[PET-OMAD-S (machine-learned potential)] ordered Hf₀.₃₇₅Ti₀.₆₂₅N (space group Pmmm), uniaxial strain ε = +0.8% along [100]: atomic volume = 10.2 Å3/atom
[PBE+D3(BJ)] MgSn₅O₆ (space group Cm), under 10 GPa pressure: atomic volume = 14.6 Å3/atom
[PBE+D3(BJ)] ordered In₂S₁.₅Te₁.₅ (space group Immm), under 2 GPa pressure: atomic volume = 24.8 Å3/atom
[PBE] ordered Ge₀.₂Si₀.₈ (space group R3m): atomic volume = 21.0 Å3/atom
[r2SCAN] ordered Ge₁.₅Si₁.₅N₄ (space group Imm2), biaxially strained by +1% in the (001) plane: atomic volume = 9.2 Å3/atom
[PET-OMAD-S (machine-learned potential)] ScBN2 (space group P3m1): atomic volume = 10.0 Å3/atom
[PBE] CaHg₅ (space group F-43m): atomic volume = 26.9 Å3/atom
[LDA] NiAl₂ (space group Immm): atomic volume = 12.8 Å3/atom
[PBE] Au₄InSb (space group C2): atomic volume = 21.8 Å3/atom
[PBE] PtPdSe2S2 (space group P21/c), -0.8% biaxial strain in the (001) plane (remark: doubtful: it relaxed to a cell whose proportions differ from the given one's by over 8%): atomic volume = 23.4 Å3/atom
[PBEsol] RuNi₃Ge₂Si₂ (space group Pm), biaxially strained by -2% in the (001) plane: atomic volume = 12.6 Å3/atom
[PET-OMat-S (machine-learned potential)] GaAlNSb (space group R3m), under 4 GPa pressure: atomic volume = 17.4 Å3/atom